DFT results

According to GGA-PBEsol, Ni3AgSn3 (Cm) has a N(E) within ~0.2 eV of EF of 0.512 states/eV per atom.

At the WC level, orthorhombic SiS2 (Ibam) (-4.5% biaxial strain in the (010) plane) shows a median optical excitation energy of 7.267 eV.

At the r2SCAN+D3(BJ) level, IBr3 (P-1) (under 1 GPa pressure) shows a computed VBM–CBM gap of 1.13 eV.

At the GGA-PBEsol level, TiAl2 (Pmmn) (biaxial ε∥ = +0.75%, (001) plane) shows a N(E) within ~0.2 eV of EF of 0.711 states/eV per atom, a strain energy of 0.885 meV atom⁻¹ and a ⟨σ∥⟩ (tension positive) of 1.401 GPa.